{"compound": "periclase (MgO)", "system": "P_O center, uncharged, spin magnetic moment 1 μ_B", "method": "r2SCAN + T-matrix and Boltzmann transport", "remark": "this method missed its lab check; leaves out scattering by the defect's spin or reorientation; the change in the bonds probably reaches beyond the atoms calculated", "critical defect concentration for a 10% drop in κ_L at 300 K [per cm³]": 1.3e+19, "critical defect concentration for a 50% drop in κ_L at 300 K [per cm³]": 1.9e+20}
{"compound": "gaseous C3H6", "system": "name: propene", "method": "r2SCAN-D4//ωB97X-D3(BJ)", "adiabatic ionisation potential (AIP) [eV]": 9.30}
{"compound": "hydrogenated amorphous silicon carbonitride (SiCN:H) with 39% H (modelled as Si36N22C28H54)", "system": "reaction Si-H + H2 → Si-H + H2 of one molecule with one Si-H bond, at one 1.5 Å bond picked as typical, with the attacked Si bonded to 1 H, 1 N and 2 C, and the leaving H to 1 Si", "method": "transition-state theory on r2SCAN+rVV10", "remark": "not checked against measurements; the glass is a bond-switching model; other bonds change too; no tunnelling or back reaction", "log₁₀ A (pre-exponential factor A in s⁻¹, with zero-point correction, 900 °C)": 8.9}
{"compound": "AlF3 adsorbed on Al/Co-terminated CoAl(110)", "method": "optB88-vdW//rev-vdW-DF2", "remark": "the same calculation in rev-vdW-DF2 missed its lab check", "adsorption energy (negative values indicate binding) [eV]": -1.92, "E_f [reference phases: Al(s), HF(g), H2(g)] [eV]": -5.99}
{"compound": "gas-phase reaction As(NHtBu)3 → As(NHtBu)2 + NHtBu", "method": "PBE0-D3(BJ)", "remark": "not checked against measurements", "bond strength as the dissociation enthalpy at T = 298 K [kJ mol⁻¹]": 259.5, "reaction entropy change at 298 K, 1 bar [J/(mol K)]": 224}
{"compound": "gas-phase dissociative ionization e⁻ + MoO(NMe2)2 → MoO(NMe2) + NMe2⁺ + 2 e⁻", "method": "B2GP-PLYP-D3(BJ)//ωB97X-D3(BJ)", "remark": "not checked against measurements; a ground state's spin is unsure; the ion is taken intact, though it has a lower isomer", "0 K thermochemical threshold energy [eV]": 12.31}
{"compound": "V_O + Se near the interface of a-Al2O3 on a-InGaZnO4", "system": "distance from interface 1 into the amorphous Al2O3: 0.6 Å", "method": "r2SCAN meta-GGA", "remark": "one site in one model; a metastable level in HSE06; the passivant doesn't stay bonded at the defect; includes a wider rearrangement of the stack; its depth differs with its charge; the same calculation in HSE06 missed its lab check", "defect level (+4/+3) above E_V of a-InGaZnO4 [eV]": 1.18}
{"compound": "the Σ5 (001) twist grain boundary in bcc Fe", "method": "r2SCAN meta-GGA", "remark": "r2SCAN probably overstates its magnetism", "distance from the center of the largest interstitial hole to the nearest nucleus [Å]": 1.84}